{"formula": "Ca1 O4 Pd2", "sg": "I4₁/a", "xc": "DFT-r2SCAN", "Ca-3d N(EF) per eV per Ca atom": 0.051, "Pd-4d N(EF) per eV per Pd atom": 0.86, "O-2p N(EF) per eV per O atom": 0.42}
{"formula": "V5W4Fe", "sg": "P4/mmm", "xc": "DFT-r2SCAN", "free-carrier plasma energy without interband screening [eV]": 5.76, "smallest principal value of unscreened ħω_p [eV]": 4.81, "lowest plasmon energy [eV]": 16.36, "plasmonic figure of merit −ε′/ε″ at 633 nm": 0.08, "αs (opaque sample) [%]": 36, "VLT (10 nm film) [%]": 19}
{"formula": "Ca3 In4 La1", "sg": "P4/mmm", "xc": "DFT-r2SCAN", "real part of the dielectric constant at a wavelength of 633 nm": -9.2, "imaginary permittivity ε″ at 633 nm": 18}
{"formula": "Li4PmTm3Se8", "sg": "R-3m", "xc": "DFT-r2SCAN", "hole effective mass in the ab plane [m_0]": 1.8, "hole effective mass along [001] [m_0]": 0.36}
{"formula": "C₉H₁₃NO₄", "sg": "Cc", "xc": "r²SCAN with spin–orbit coupling", "spin splitting of the valence band [meV]": 0.00, "spin-orbit-induced spin splitting in the conduction band [meV]": 0.00}
{"formula": "C7H12ClNO6", "sg": "P-1", "xc": "r²SCAN+rVV10", "heat of formation [eV per atom]": -0.7}
{"formula": "Li4 O6 Se1 Zn1", "sg": "C2", "xc": "r²SCAN shifted to the HSE06 gap", "direct absorption onset at α = 1 μm⁻¹ [eV]": 5.03, "calculated absorption onset relative to the band gap [eV]": 0.83, "direct absorption onset at α = 10 μm⁻¹ [eV]": 5.45, "absorption coefficient at 589 nm from direct transitions [per μm]": 0.00, "theoretical maximum power conversion efficiency of a 0.5 μm thick solar cell from direct absorption [%]": 0.0}
{"formula": "Ag6 Sc2 Zr1", "sg": "C2/m", "xc": "DFT-r2SCAN", "electric field gradient Vzz at Sc [×10²¹ V/m²]": 0.72, "EFG asymmetry parameter η at the Sc site": 0.22, "modulus of the scandium nuclear quadrupole coupling e²Qq/h [MHz]": 3.85, "maximum scandium nuclear quadrupole resonance (NQR) frequency [MHz]": 0.821, "electric field gradient Vzz at Zr [×10²¹ V/m²]": 1.97, "EFG asymmetry parameter η at the Zr site": 0.94}
{"formula": "Al1 Au6 Zn5", "sg": "C2/m", "xc": "DFT-r2SCAN", "interband imaginary permittivity ε″ at 3 eV": 9.3, "interband imaginary permittivity ε″ at 5 eV": 3.3}
{"formula": "Pt1 Rh2 Ti3", "sg": "P4/mmm", "xc": "DFT-r2SCAN", "g(EF) [per eV per atom]": 0.89}
{"formula": "Ag2 Au4 La1", "sg": "I4/mmm", "xc": "DFT-r2SCAN", "volume per atom [Å3/atom]": 20}
{"formula": "RbCH4", "sg": "Pnma", "xc": "r²SCAN+rVV10", "free-carrier plasma energy without interband screening [eV]": 2.61, "smallest principal value of unscreened ħω_p [eV]": 0.75, "lowest plasmon energy [eV]": 2.46, "interband absorption edge [eV]": 12.23, "width of the transparent region above the plasmon frequency [eV]": 9.77, "plasmonic figure of merit −ε′/ε″ at 633 nm": 4.5}